r²SCAN+rVV10 run on antipolar orthorhombic (Pbca) Hf0.5Zr0.5O2 with Sn on 6.25% of the cation sites, clamped to the polar phase's (111) plane at +2% biaxial strain, in its own lowest orientation, one quasi-random Hf15Zr15Sn2O64 cell finished: mean net Bader charge of Sn = 2.58 e, mean net Bader charge of Hf = 2.73 e, mean net Bader charge of Zr = 2.69 e, mean net Bader charge of O = -1.35 e